Simulation summary

O adsorbed on clean GaAs(110), coverage 4.4 nm⁻², reaction H2O(g) → O(surface) + H2(g), cell area 1.35 nm²
functional: RPBE//r2SCAN+rVV10
remark: r2SCAN+rVV10 missed its lab check on metals; a rebuilt layer, which a real surface needn't reach
mean reaction energy between zero coverage and this coverage: 0.21 eV

α-quartz SiO2(10-10) with 7.6 vicinal silanols per nm², after adsorbing 1.5 HF per nm², reaction HF(g) → HF(surface, split or whole), cell area 1.31 nm²
functional: RPA@PBEsol//r2SCAN+rVV10
remark: not checked against measurements
mean reaction energy between zero coverage and this coverage: -0.70 eV

initially bare Si(111), with adatoms and rest atoms (2×2), after adsorbing 1.3 F per nm², reaction 1/2 F2(g) → F(surface), 1.53 nm² cell
functional: HSE06//r2SCAN+rVV10
remark: r2SCAN+rVV10 missed its lab check on metals
mean reaction energy between zero coverage and this coverage: -4.77 eV

initially bare TiN(100), after adsorbing 5.6 S per nm², reaction S(g) → S(surface), 0.71 nm² cell
functional: rev-vdW-DF2//r2SCAN+rVV10
remark: not checked against measurements; a rebuilt layer, which a real surface needn't reach
mean reaction energy between zero coverage and this coverage: -3.76 eV